Calculated properties

| compound | space group | experimental value | functional | result |
|---|---|---|---|---|
| YbGeF$_6$ | #148 | - | DFT (r2SCAN) | shear modulus μ 17 GPa; tensile modulus 33 GPa |
| MgBe2P2 | P-3m1 | - | r2SCAN+rVV10 | shear modulus μ 65 GPa; tensile modulus 159 GPa |
| copper(II) nitrate (Cu(NO$_3$)$_2$) | #61 | - | r2SCAN+U | shear modulus μ 12 GPa; tensile modulus 33 GPa |
| nickel monosilicide (NiSi) | #59 | NiSi (Pnma): Young's modulus = 132 GPa (average in polycrystalline thin film) | DFT (r2SCAN) | shear modulus μ 81 GPa; tensile modulus 212 GPa |
| Ni$_4$La$_3$Br | #166 | - | DFT (r2SCAN) | shear modulus μ 12 GPa; tensile modulus 33 GPa |
| Ga$_{11}$ScCu$_8$Rb$_4$O$_{24}$ | #10 | - | DFT (r2SCAN) | shear modulus μ 61 GPa; tensile modulus 161 GPa |
| Mg$_2$Ca$_6$As$_2$Te$_5$ | #166 | - | r2SCAN+rVV10 | shear modulus μ 31 GPa; tensile modulus 76 GPa |
| CdB6O10 | P213 | - | DFT (r2SCAN) | shear modulus μ 36 GPa; tensile modulus 95 GPa |
| WV$_2$O$_8$ | #164 | - | r2SCAN+D4 | shear modulus μ 24 GPa; tensile modulus 60 GPa |
| Tm6Ta5C11 | C2/m | - | DFT (r2SCAN) | shear modulus μ 161 GPa; tensile modulus 387 GPa |
| GeNb$_3$S$_6$ | #193 | - | DFT (r2SCAN) | shear modulus μ 50 GPa; tensile modulus 121 GPa |
| CsPr5Ru9Ir3Si10Bi2 | Pmm2 | - | DFT (r2SCAN) | shear modulus μ 61 GPa; tensile modulus 150 GPa |
| lutetium carbodiimide (Lu$_2$(CN$_2$)$_3$) | #182 | - | DFT (r2SCAN) | shear modulus μ 27 GPa; tensile modulus 73 GPa |
| SrFe7Sc15InS32 | R3m | - | DFT (r2SCAN) | shear modulus μ 32 GPa; tensile modulus 84 GPa |
| ordered Ga$_{0.375}$Al$_{0.625}$N | #217 | - | DFT (r2SCAN) | shear modulus μ 124 GPa; tensile modulus 310 GPa |
| Ba$_5$K$_2$Cs$_2$O$_7$ | #164 | - | r2SCAN+rVV10 | shear modulus μ 16 GPa; tensile modulus 40 GPa |
| InCdAsTe | #31 | - | DFT (r2SCAN) | shear modulus μ 20 GPa; tensile modulus 53 GPa |
| W$_2$MgRb$_4$O$_6$F$_6$ | #166 | - | DFT (r2SCAN) | shear modulus μ 28 GPa; tensile modulus 70 GPa |
| rock-salt RbF | Fm-3m | shear modulus = 12.84 GPa (NaCl structure, polycrystal, 298 K, Voigt-Reuss-Hill average of single-crystal constants, from single-crystal elastic constants), Young's modulus = 33.35 GPa (NaCl structure, polycrystal, 298 K, Voigt-Reuss-Hill average of single-crystal constants, from single-crystal elastic constants) | r2SCAN+rVV10 | shear modulus μ 15 GPa; tensile modulus 38 GPa |
| Ba$_4$Ge$_3$O$_{10}$ | #15 | - | DFT (PBEsol) | shear modulus μ 24 GPa; tensile modulus 64 GPa |
| CdHg$_2$MgGe$_2$Si$_2$P$_8$ | #81 | - | DFT (r2SCAN) | shear modulus μ 41 GPa |
| Mo$_{15}$YC$_8$ | #1 | - | DFT (r2SCAN) | shear modulus μ 141 GPa; tensile modulus 362 GPa |
| InAu$_6$Pd | #139 | - | DFT (r2SCAN) | shear modulus μ 26 GPa; tensile modulus 72 GPa |
| Ti$_3$MnGeO$_{10}$ | #12 | - | r2SCAN+U | shear modulus μ 75 GPa; tensile modulus 199 GPa |
| Ta$_7$Ni$_3$O$_{20}$ | #65 | - | DFT (r2SCAN) | shear modulus μ 99 GPa; tensile modulus 258 GPa |
| Cd$_2$(C$_4$H$_3$O$_2$N$_2$)$_2$(C$_2$O$_4$)·2H$_2$O | #14 | - | r2SCAN+rVV10 | shear modulus μ 13 GPa; tensile modulus 34 GPa |
| Ba2Ti5O9 | P4/mmm | - | DFT (r2SCAN) | shear modulus μ 93 GPa; tensile modulus 239 GPa |
| Hf2BeGe3Se | P4/nmm | - | DFT (r2SCAN) | shear modulus μ 81 GPa; tensile modulus 199 GPa |
| BaRh2Ge2 | I4/mmm | - | DFT (r2SCAN) | shear modulus μ 43 GPa; tensile modulus 108 GPa |
| AcLuS$_3$ | #62 | - | r2SCAN+rVV10 | shear modulus μ 36 GPa; tensile modulus 93 GPa |
| Ti2CoPd5 | Pmmm | - | DFT (r2SCAN) | shear modulus μ 90 GPa; tensile modulus 232 GPa |
| Rh$_8$Sr$_3$O$_{16}$ | #25 | - | DFT (r2SCAN) | shear modulus μ 46 GPa; tensile modulus 121 GPa |